According to r²SCAN+rVV10, pristine hexagonal-phase La2O3(0001) slab after HBr adsorption at 11.6 per nm² (cell area 1.20 nm²) (remark: a rebuilt layer, which a real surface needn't reach; from a provisional projection) has an average H–O ICOHP of added H bonded to 1 O of -9.28 eV and a mean H-O bond order (ICOBI) for added H bonded to 1 O of 0.78.